Computed values

1. O vacancy–H complex in the interface region of Al2O3 on the As-terminated (001) surface of In0.5Ga0.5As, 1.0 Å deep in a-Al2O3 from interface 1 (top As-terminated (001) surface of In0.5Ga0.5As): DFT-HSE06 (remark: one site in one model; a metastable level; this method missed its lab check) E(0/-1) − E_V, with E_V of In0.5Ga0.5As 0.03 eV
2. gaseous IrO2H, name: hydridodioxoiridium: G0W0@ωB97X-D3(BJ)//ωB97X-D3(BJ) (remark: not checked against measurements) E_B of occupied level 1 (numbered from the HOMO, degenerate levels grouped) 11.0 eV, E_B of occupied level 2 (numbered from the HOMO, degenerate levels grouped) 11.4 eV, E_B of occupied level 3 (numbered from the HOMO, degenerate levels grouped) 13.0 eV, E_B of occupied level 4 (numbered from the HOMO, degenerate levels grouped) 13.2 eV, E_B of occupied level 5 (numbered from the HOMO, degenerate levels grouped) 13.6 eV, E_B of occupied level 6 (numbered from the HOMO, degenerate levels grouped) 15.3 eV
3. diamond cubic silicon (Fd-3m), selenium–boron defect pair (SeSi–BSi), charge 0, spin 1/2, about Cs symmetry, nucleus: Si with 4 Si at 2.36 Å, 5.85 Å from the atom with the most spin, mean of 4 alike: DD-PBE0 on HSE06 geometries (remark: probably depends on the cell's size) integrated spin magnetization in the atom's Voronoi volume 0.006 electrons
4. Mo (Im-3m), Ag-O pair (Ag on Mo's site and interstitial O), 108-site supercell: RPBE on rescaled r2SCAN geometries (remark: not checked against measurements; the interaction reaches far, so further shells and periodic images may matter; only an order of magnitude, with no vibrational entropy) equilibrium log₁₀[c_pair/(c_1 c_2)] in dilute solution at 100 °C (c_1 and c_2 for unpaired atoms, all concentrations per host atom) 8.7, equilibrium log₁₀[c_pair/(c_1 c_2)] in dilute solution at 400 °C (c_1 and c_2 for unpaired atoms, all concentrations per host atom) 5.1
5. amorphous gallium-zinc oxide (1:2 Ga:Zn), Zn atom (bonded to 4 O at 1.88 to 2.40 Å), defect-free quenched configuration #4: DFT-r2SCAN (remark: such values missed their lab check; a learned potential made the glass) electric quadrupole interaction constant C_Q(⁶⁷Zn) 47.6 MHz, η (EFG) 0.73
6. 3C-SiC (F-43m) with Zn on 1.56% of the C sites (7.6×10²⁰ cm⁻³), periodic array of neutral dopants, at the undoped r2SCAN lattice, no spin-orbit coupling: LAK on r2SCAN geometries (remark: not checked against measurements) doping-induced shift of the lowest level of the split conduction band edge (minority spin) -0.047 eV, spectral weight w of the lowest-lying sublevel of the minority-spin conduction-band edge 32 %, minority-spin CB edge shift (doped − undoped), second-lowest split level 0.078 eV, spectral weight of the 2nd-lowest sublevel of the split CB edge for minority spin 65 %
7. α-alumina, substitutional manganese on the aluminum site (MnAl), charge +1, spin 3/2, about C3 symmetry, nucleus: Al with 6 O at 1.85 to 1.97 Å, 3.49 Å from the atom with the most spin, mean of 3 alike: r2SCAN on HSE06 geometries (remark: the sign means little, as η is near 1) quadrupole coupling constant C_Q(²⁷Al) 2.24 MHz
8. aqueous half-reaction [WO2Cl2(OH)2]²⁻ + e⁻ ⇌ [WO3Cl2]³⁻ + H2O: PBE0-D3(BJ)/SMD//B3LYP-D4 with 12 explicit outer waters (remark: the method's mean absolute error on like measurements is 0.19 V; a species may have a lower form) standard reduction potential E° versus the standard hydrogen electrode -1.57 V
9. amorphous gallium-zinc oxide (5:1 Ga:Zn), H atom (neighbours Ga at 1.69 Å (which has 4 O), Ga at 1.87 Å (3 O); nearest O at 2.54 and 2.59 Å) at an O vacancy holding two H (charge 0; as two H on metals; the missing O was bonded to 2 Ga and 1 Zn; nearest metals Ga at 1.7 Å, Ga at 1.9 Å, Zn at 2.0 Å, Ga at 3.0 Å and Ga at 3.2 Å): LAK on r2SCAN geometries (remark: such values missed their lab check, which had only other elements; a learned potential made the glass) nuclear quadrupole coupling constant C_Q of ²H 0.060 MHz, η (EFG) 0.18
10. (Zn, Ti)-codoped w-AlN with Zn on 8.33% and Ti on 8.33% of cation sites, (0001) thin film, +1% epitaxial strain, one Al40Zn4Ti4N48 SQS supercell, lowest unconstrained path found for ferroelectric switching of 48 f.u.: DFT (LDA) (remark: not checked against measurements) energy barrier for polarization reversal 77.9 meV per formula unit
11. Si–C bond-breaking reaction of SiF3-CH2CH2SiH3 (a cluster modeling SiC or SiCO) with OH⁻ in water, 1 M etchant, 3 more waters treated explicitly, associative channel: ωB97M-V/SMD//B3LYP-D4 (remark: this method missed its lab check) electronic energy of the reactant complex relative to the isolated reactants -23.6 kJ mol⁻¹, ΔE_elec of the intermediate (adduct) vs. separated reactants -125.4 kJ mol⁻¹, electronic energy of the second transition state relative to the separated reactants (Si-O forms, Si-C breaks and H transfer) 18.5 kJ/mol, electronic energy of the post-reaction complex with respect to the separated reactants -233.1 kJ mol⁻¹
12. rutile TiO2 with 1 Ti replaced by Zn and 2 by Ta in a supercell of 16 formula units, most stable configuration found, cell and ions fully relaxed, Cm symmetry: r2SCAN+rVV10 (remark: not checked against measurements; the rutile cell can't hold a distortion that may lower it) average length of the bonds to titanium 1.954 Å, shortest Ti–X bond (X = any bonded atom) 1.826 Å, effective coordination number (ECoN) of Ti 5.9, maximum Ti displacement from the ideal position 0.12 Å, average length of the bonds to tantalum 1.975 Å, shortest Ta–X bond (X = any bonded atom) 1.948 Å
13. oxygen interstitial close to the amorphous HfO2/amorphous In3GaZn2O8 interface, z = 5.9 Å into a-HfO2 (z = 0 at interface 1), bonding neighbors: q = +2, 2 Hf + 1 O, and q = -2, 3 Hf: DFT-r2SCAN (remark: one site in one model; a metastable level in HSE06; the glass itself may hold the carrier; includes a wider rearrangement of the stack; the defect moves or rebonds away from this site; not converged with the cell's size; its depth differs with its charge; the same calculation in HSE06 missed its lab check) thermodynamic transition level ε(-1/-2) relative to the valence band maximum of amorphous In3GaZn2O8 0.29 eV
14. amorphous indium-gallium oxide (1:2 In:Ga), O atom (bonded to 2 In and 2 Ga; 3.19 Å from the defect) at an O vacancy (charge 0; the missing O was bonded to 2 In and 1 Ga; nearest metals In at 1.6 Å, Ga at 1.8 Å, In at 2.7 Å, Ga at 3.0 Å and Ga at 3.3 Å): DFT-r2SCAN (remark: such values missed their lab check; a learned potential made the glass) oxygen-17 quadrupolar coupling C_Q 2.71 MHz, η (EFG) 0.60
15. m-zirconia, germanium–carbon defect pair (GeZr–CO), charge -1, spin 1/2, on the O site with 4 Zr at a mean 2.21 Å, about C1 symmetry, nucleus: Ge with 3 O at 1.81 to 1.87 Å and 1 C at 1.91 Å, part of the defect, 1.91 Å from the atom with the most spin: PBEsol on HSE06 geometries (remark: this charge is never the stable one; the isotropic part lacks core polarization) isotropic ⁷³Ge hyperfine constant 29.3 MHz, ⁷³Ge axial hyperfine parameter b (defined by A∥ = a + 2b) -0.67 MHz
16. Mo on Cu(111)-supported pseudomorphic bilayer Rh (one adatom): r2SCAN+rVV10 (remark: not checked against measurements; the search for paths was incomplete; the adatom is metastable, as it's lower once it enters or rearranges the surface; it may sink or react before it hops; a saddle lies slightly off the traced path; the adatom is partly embedded, or the surface buckles under it; probably depends on the cell's size; the program warned about an electronic state; the slab's magnetism may be an artefact; the added element's arrangement is assumed) surface exchange barrier 0.516 eV